SrSi6 (strontium silicide) in No. 63; linear response in r2SCAN; electron-phonon interaction constant λ: 0.47
Ca2FeTaO6 in P21/m; r²SCAN; Λ at κ_cum/κ_L = 0.5 (r2SCAN phonon BTE, 300 K): 22.0 nm; 4ph scattering rate Γ_4ph normalised by the total rate for heat-carrying modes at 300 K (BTE with r2SCAN force constants): 6.6 %
TaVO5 (tantalum vanadium oxide) in No. 19; r2SCAN+rVV10; incompressibility: 41 GPa
Mg2Au intermetallic in No. 123; phonons alone in r2SCAN, at 300 K; mean free path of conduction electrons at 300 K with the r2SCAN meta-GGA: 15.3 nm